| compound | system | method | remark | result |
|---|---|---|---|---|
| Pd at a Σ = 5 (001) twist boundary in fcc Rh | solute at the Rh site with the most free volume, 1 atom per 0.72 nm² | r2SCAN meta-GGA | this method missed its lab check | energy change on moving the solute from a substitutional site in bulk Rh to the segregation site -0.38 eV |
| In at the coincidence interface of Rh(111) with Al-terminated α-Al2O3(0001) | one solute atom per 0.75 nm², matched at 3:1 surface cells, rotated by 30°, Al2O3 strained by -2.2% and -2.2% | RPBE | not checked against measurements; an idealized interface, with no sites tried inside the Al2O3; the cell's two interfaces act on each other across the thin layer; a lower structure may exist; a lower, rearranged form isn't counted | E_seg at the most favorable segregation site, relative to a substitutional site in bulk Rh (negative if bound) -0.21 eV |
| Mg at the coherent interface of Rh(111) with Ru(0001) | substituting for Rh 1.1 Å from the interface plane, one solute atom per 0.75 nm², matched at 1:1 surface cells, rotated by 0°, Ru strained by -0.6% and -0.6% | r2SCAN meta-GGA | not checked against measurements; an idealized interface, with no sites tried inside the Ru | energy change on moving the solute from a substitutional site in bulk Rh to the segregation site 0.48 eV |
| Cr at the coincidence interface of Rh(111) with O-terminated α-quartz SiO2(0001) | substituting on the most open Rh site, one solute atom per 0.81 nm², matched at 13:4 surface cells, rotated by 13.9°, SiO2 strained by -1.5% and -1.5% | r2SCAN meta-GGA | not checked against measurements; an idealized interface, with no sites tried inside the SiO2 | energy change on moving the solute from a substitutional site in bulk Rh to the segregation site -0.50 eV |